First-principles data

clean Mo(110) surface, reaction MoCl5 → MoCl4* + Cl* at a full inhibitor layer of octylphosphonic acid (bound by OctPO3H2 → PC8H18O3* + ½ H2; 5.9 per nm²), less one molecule per cell,, lateral cell area: 1.54 nm² by r²SCAN+rVV10 (remark: not checked against measurements; from a constrained structure, not a true saddle; the reference layer relaxed to a lower form; the top may be a constrained point on the way into the layer) => ΔE‡ relative to the separated reactants 0.05 eV
bare Cu(111), reaction Ru(PhEt)(Et-chd) → Ru(PhEt)* + Et-chd* (Ru(PhEt)(Et-chd) = (1-ethyl-1,4-cyclohexadiene)(ethylbenzene)ruthenium) at a full inhibitor layer of butanethiol (bound by BuSH → C4H9S* + ½ H2; 6.1 per nm²), 1.48 nm² cell by rev-vdW-DF2//r²SCAN+rVV10 (remark: not checked against measurements; a structure isn't fully relaxed; a surface atom is drawn up, over an unknown barrier; from a constrained structure, not a true saddle; its electronic state is in doubt) => ΔE‡ relative to the separated reactants 4.18 eV, activation energy E_a referenced to the adsorbed state 4.74 eV, inhibitor-induced shift in transition-state energy (inhibited minus uninhibited surface, each at its best site) 3.97 eV
methyl-terminated amorphous SiO2 with residual OH (2.8 Si-CH3 and 1.4 OH per nm²), a model of SiOCH, reaction O-H* + Mn(iPr-amd)2 → O-Mn(iPr-amd)* + HiPr-amd (Mn(iPr-amd)2 = bis(N,N'-diisopropylacetamidinato)manganese) at a full inhibitor layer of (dimethylamino)trimethylsilane (bound by SiMe3(NMe2) + H* → SiC3H9* + C2H7N; 0.7 per nm²), lateral cell area: 1.45 nm² by r²SCAN+rVV10 (remark: not checked against measurements; from a constrained structure, not a true saddle; one patch of a glass that a learned potential made; the slab may have a lower form) => ΔE‡ relative to the separated reactants -0.70 eV, activation energy E_a referenced to the adsorbed state 0.28 eV
non-crystalline HfO2 with 6.7 surface OH groups per square nanometer, reaction O-H* + Hf(NMe2)4 → O-Hf(NMe2)3* + HNMe2 (Hf(NMe2)4 = tetrakis(dimethylamido)hafnium) at a full inhibitor layer of imidazole (bound by imidazole + OH* → C3H3N2* + H2O; 3.3 per nm²), less one molecule per cell,, lateral cell area: 1.19 nm² by HSE06-D3(BJ)//r²SCAN+rVV10 (remark: not checked against measurements; from a constrained structure, not a true saddle; one patch of a glass that a learned potential made) => ΔE‡ relative to the separated reactants -1.25 eV, activation energy E_a referenced to the adsorbed state 0.23 eV, inhibitor-induced shift in transition-state energy (inhibited minus uninhibited surface, each at its best site) 0.80 eV
TiN (100), bare, reaction [C6H6N]* + Ru(chd)(CO)3 → [C6H6N]Ru(chd)(CO)2* + CO (Ru(chd)(CO)3 = tricarbonyl(1,3-cyclohexadiene)ruthenium) at a full inhibitor layer of aniline (bound by aniline → C6H6N* + ½ H2; 4.5 per nm²), lateral cell area: 1.78 nm² by rev-vdW-DF2//r²SCAN+rVV10 (remark: not checked against measurements; from a constrained structure, not a true saddle) => ΔE‡ relative to the separated reactants 4.66 eV, activation energy E_a referenced to the adsorbed state 5.08 eV
clean Ru(0001) surface, reaction [C3H4F3S]* + Hf(NMe2)4 → NMe2* + [C3H4F3S]Hf(NMe2)3 (Hf(NMe2)4 = tetrakis(dimethylamido)hafnium) at a full inhibitor layer of CF3C2H4SH (bound by CF3C2H4SH → C3H4SF3* + ½ H2; 5.7 per nm²), less one molecule per cell,, lateral cell area: 1.57 nm² by rev-vdW-DF2//r²SCAN+rVV10 (remark: not checked against measurements; a surface atom is drawn up, over an unknown barrier; from a constrained structure, not a true saddle; the reference layer relaxed to a lower form) => ΔE‡ relative to the separated reactants 5.40 eV, activation energy E_a referenced to the adsorbed state 5.82 eV
clean W(110) surface, reaction Hf(MeCp)2Me(OMe) → Hf(MeCp)2(OMe)* + Me* (Hf(MeCp)2Me(OMe) = methoxo(methyl)bis(methylcyclopentadienyl)hafnium) at a full inhibitor layer of butanethiol (bound by BuSH → C4H9S* + ½ H2; 6.1 per nm²), less one molecule per cell,, lateral cell area: 1.48 nm² by optB88-vdW//r²SCAN+rVV10 (remark: not checked against measurements; from a constrained structure, not a true saddle; the reference layer relaxed to a lower form) => ΔE‡ relative to the separated reactants 4.87 eV, activation energy E_a referenced to the adsorbed state 5.83 eV, inhibitor-induced shift in transition-state energy (inhibited minus uninhibited surface, each at its best site) 7.28 eV
Si0.5Ge0.5(100) with Si–Ge dimers each carrying OH on the Si and H on the Ge, the OH alternating sides along the row, reaction O-[C3H9Si]* + MoCl5 → O-MoCl4* + [C3H9Si]Cl at a full inhibitor layer of (dimethylamino)trimethylsilane (bound by SiMe3(NMe2) + H* → SiC3H9* + C2H7N; 3.3 per nm²), lateral cell area: 1.22 nm² by HSE06-D3(BJ)//r²SCAN+rVV10 (remark: not checked against measurements; a higher saddle may lie on the way; an electron may have moved between the precursor and the surface; from a constrained structure, not a true saddle; one random arrangement of the alloy) => ΔE‡ relative to the separated reactants 2.98 eV